First-principles data

LAK on r2SCAN geometries gives an O atom (bonded to 2 Ga and 1 Zn at 1.81 to 1.95 Å) (the lower in coupling of 2 such) in Ga-Zn-O in the amorphous phase (Ga:Zn at. ratio 1:1) (pristine, quenched model 7) (remark: such values missed their lab check; a learned potential made the glass) a ¹⁷O NMR quadrupolar coupling parameter C_Q of 3.96 MHz.
PBE0-D3(BJ)/SMD//B3LYP-D4 with no outer waters gives the binding of the C2H4NO2⁻ anion to [Ge(H2O)4]²⁺ yielding [Ge(C2H5NO2)(OH)(H2O)]⁺ + 2 H2O in water (ligand, in any protonation state: glycinate) (remark: the same calculation in ωB97M-V/SMD missed its lab check; the method's mean absolute error on like measurements is 10.0 log units) a log₁₀ K_bind (25 °C) of 27.3.
HSE06 on r2SCAN+rVV10 geometries predicts that Hf0.5Zr0.5O2, tetragonal, S.G. P42/nmc, cation sites 9.38% Al and 9.38% V (fully relaxed, single Hf13Zr13Al3V3O64 SQS) (remark: the same calculation in r2SCAN+rVV10 missed its lab check; the tetragonal cell is distorted, and is tetragonal only on average) has a relative energy with respect to the ferroelectric Pca2_1 phase of -55.1 meV per formula unit.
LDA on r2SCAN+rVV10 geometries gives the Ru/o-Hf0.5Zr0.5O2/Ru stack in short circuit ((111)-oriented Pca2_1 film, (0001)-oriented metal) (6 cation planes thick, ordered alloy, hcp Ru strained to fit the film, abrupt single-domain model, polarization counted from cubic fluorite, with Sr in place of all the outermost cations and 1 O removed for each outermost cation at its top interface, polarized toward the top interface) (remark: the same calculation in HSE06 missed its lab check; rough, as the potential in the film isn't linear) a Φ_n (P pointing away from the interface) of 1.36 eV, an n-type Schottky barrier with polarisation pointing towards the interface of 2.32 eV, a hole SBH at the interface on the tail side of the polarization vector of 2.69 eV and an E_F − E_V at the interface that the polarisation points towards of 1.73 eV.